Task: estimate the PET-OMat-S (machine-learned potential) result for CoNi2Sn6 (space group #71).
Answer: compression modulus 80 GPa